amorphous InGaZnO4 of low density (5.24 g/cm³), O atom (neighbours Ga at 1.83 Å (which has 4 O), In at 2.15 Å (5 O), In at 2.18 Å (5 O)), defect-free, quenched sample 5, 1 eV broadening, energy scale calibrated to ZnO's measured peak | r2SCAN with a full core hole (remark: not checked against measurements; a learned potential made the glass) | absolute height of the 1st of 2 peaks in the oxygen K-edge absorption spectrum 1.25 Mb | O K-edge XANES peak height (absolute cross section, 2nd of 2 peaks) 0.62 Mb
non-crystalline In-Zn oxide of metal composition In:Zn = 5:1, O atom (neighbours In at 2.14 Å (which has 6 O), In at 2.16 Å (5 O), In at 2.16 Å (6 O), In at 2.32 Å (6 O)), pristine, quenched model 1, 1 eV broadening, energies calibrated against the measured ZnO peak | r2SCAN with a full core hole (remark: not checked against measurements; a learned potential made the glass) | absolute height of the 1st of 4 peaks in the oxygen K-edge absorption spectrum 1.05 Mb | O K-edge XANES peak height (absolute cross section, 2nd of 4 peaks) 0.69 Mb | O K-edge absorption cross section at the 3rd of 4 peaks 0.76 Mb | O K-edge XAS peak cross-section (peak 4 of 4) 0.36 Mb
non-crystalline Ga-Zn oxide of metal composition Ga:Zn = 5:1, O atom (neighbours Ga at 1.91 Å (which has 5 O), Ga at 1.92 Å (5 O), Zn at 2.02 Å (5 O); 2.94 Å from the defect) at an O vacancy (charge 0; the missing O was bonded to 2 Ga and 2 Zn; nearest metals Ga at 1.5 Å, Ga at 1.7 Å, Zn at 2.5 Å, Zn at 2.6 Å and Ga at 3.3 Å), 1 eV line broadening, absolute energy scale set by the measured peak of ZnO | r2SCAN with half a core hole (remark: not checked against measurements; a learned potential made the glass) | absolute height of the 1st of 3 peaks in the oxygen K-edge absorption spectrum 1.28 Mb | O K-edge XANES peak height (absolute cross section, 2nd of 3 peaks) 0.76 Mb | O K-edge absorption cross section at the 3rd of 3 peaks 0.98 Mb
non-crystalline In-Ga oxide of metal composition In:Ga = 1:5, O atom (neighbours Ga at 1.83 Å (which has 4 O), Ga at 2.01 Å (5 O), In at 2.24 Å (5 O); 3.27 Å from the defect) at an O vacancy (charge 0; the missing O was bonded to 2 In and 2 Ga; nearest metals In at 2.0 Å, In at 2.0 Å, Ga at 2.1 Å, Ga at 2.5 Å and Ga at 3.1 Å), 1 eV line broadening, absolute energy scale set by the measured peak of ZnO | r2SCAN with a full core hole (remark: not checked against measurements; a learned potential made the glass) | absolute height of the 1st of 2 peaks in the oxygen K-edge absorption spectrum 1.24 Mb | O K-edge XANES peak height (absolute cross section, 2nd of 2 peaks) 0.68 Mb
non-crystalline Ga-Zn oxide of metal composition Ga:Zn = 1:2, O atom (of a hydroxyl; neighbours Ga at 1.89 Å (which has 4 O), Zn at 2.03 Å (4 O); H at 0.999 Å; 1.0 Å from the defect) at interstitial H (charge +1; as a hydroxyl; nearest metals Ga at 2.4 Å, Zn at 2.4 Å, Zn at 2.5 Å, Zn at 2.9 Å and Zn at 3.0 Å), 1 eV line broadening, absolute energy scale set by the measured peak of ZnO | r2SCAN with half a core hole (remark: not checked against measurements; a learned potential made the glass; includes a lasting rearrangement of the glass) | absolute height of the 1st of 2 peaks in the oxygen K-edge absorption spectrum 0.93 Mb | O K-edge XANES peak height (absolute cross section, 2nd of 2 peaks) 1.37 Mb
amorphous InGaZnO_x (In/Ga/Zn molar ratio 1/4/1), O atom (of a hydroxyl; neighbours Ga at 1.87 Å (which has 5 O), Ga at 1.98 Å (5 O); H at 0.964 Å; 0.96 Å from the defect) at interstitial H (charge +1; as a hydroxyl; nearest metals Ga at 2.5 Å, Ga at 2.5 Å, Ga at 2.8 Å, Ga at 2.8 Å and In at 3.0 Å), 1 eV line broadening, absolute energy scale set by the measured peak of ZnO | r2SCAN with half a core hole (remark: not checked against measurements; a learned potential made the glass) | absolute height of the 1st of 2 peaks in the oxygen K-edge absorption spectrum 1.46 Mb | O K-edge XANES peak height (absolute cross section, 2nd of 2 peaks) 0.71 Mb
amorphous In-Ga-Zn oxide (In:Ga:Zn = 3:2:1), O atom (neighbours Ga at 1.85 Å (which has 4 O), Zn at 1.90 Å (4 O), In at 2.17 Å (6 O)), defect-free, quenched sample 4, 1 eV broadening, energy scale calibrated to ZnO's measured peak | LAK with a full core hole on r2SCAN geometries (remark: not checked against measurements; a learned potential made the glass) | absolute height of the 1st of 3 peaks in the oxygen K-edge absorption spectrum 0.96 Mb | O K-edge XANES peak height (absolute cross section, 2nd of 3 peaks) 0.66 Mb | O K-edge absorption cross section at the 3rd of 3 peaks 0.78 Mb